{"formula": "LiO2V", "sg": "Cm, No. 8", "case": "no spin", "xc": "r2SCAN meta-GGA", "formation energy [eV per atom]": -2.5}
{"formula": "Co2FePt", "sg": "P4/mmm, No. 123", "xc": "GGA-PBE", "net magnetic moment [μB per atom]": 1.6}
{"formula": "Br3Li6N", "sg": "Fm-3m, No. 225", "xc": "GGA-PBE", "formation energy [eV per atom]": -1.1}
{"formula": "C2HgN2Pd", "sg": "Imm2, No. 44", "xc": "DFT-LDA", "calculated band gap [eV]": 0.0}
{"formula": "TlLuTa2O8", "sg": "P2", "xc": "HSE06 hybrid DFT", "calculated least direct gap [eV]": 4.11}
{"formula": "Br3CaNa", "sg": "R-3, No. 148", "xc": "DD-RSH-CAM with spin-orbit coupling", "calculated band gap [eV]": 7.6}
{"formula": "CuHgPS4", "sg": "I-4", "xc": "r2SCAN meta-GGA", "formation energy [eV per atom]": -0.3}
{"formula": "MnAs2O6", "sg": "C2/c", "xc": "r²SCAN+U", "largest atomic moment [μB]": 4.21, "magnetisation [T]": 0.00, "lead of parallel spins over the best other order [meV per magnetic atom]": -6.3}
{"formula": "At6K2Ti", "sg": "P2_1/c, No. 14", "case": "no spin", "xc": "r²SCAN+rVV10", "volume [Å³ per atom]": 41}
{"formula": "Ba2CuO2Cl", "sg": "R-3m", "xc": "r²SCAN+rVV10", "net magnetic moment [μB per atom]": 0.0}
{"formula": "ZrIrSn", "sg": "P-62m", "xc": "GGA-PBE", "net magnetic moment [μB per atom]": 0.0}
{"formula": "N3Sb2ThU2", "sg": "P4/nmm, No. 129", "xc": "r2SCAN meta-GGA", "remark": "the magnetic order is undecided", "net magnetic moment [μB per atom]": 0.4}
{"formula": "Al3RhO6", "sg": "R-3", "case": "gap: HSE06, wavelength: 589, thickness: 500", "xc": "r²SCAN+rVV10 with independent particles and HSE06's gap", "electronic permittivity by independent particles": 3.97}
{"formula": "TlZnF3", "sg": "Pm-3m", "xc": "HSE06 hybrid DFT", "calculated least direct gap [eV]": 5.24, "density [g/cm³]": 7.54, "energy above competing phases [meV/atom]": 2}
{"formula": "Ba2S4SeV", "sg": "P-1, No. 2", "xc": "r²SCAN+rVV10", "volume [Å³ per atom]": 27}
{"formula": "N3WY", "sg": "R3c, No. 161", "xc": "r2SCAN meta-GGA", "calculated least direct gap [eV]": 1.97}